DFT results

crystal  symmetry  theory  lowest optical-branch frequency at the BZ center (negative for an imaginary mode) [cm^-1]
C1 In2 S1  R3m, rhombohedral  DFT (r2SCAN)  68.57